Cs₃CoF₅ (P4/mbm)
functional: PBE+U
largest spin moment on one atom: 2.730 μB

Ta2NbN3 (Imm2), Imm2 order with 50% unlike pairs
functional: DFT-PBE
remark: doubtful: it includes the strain energy of another functional's geometry
formation energy: -1.14 eV/atom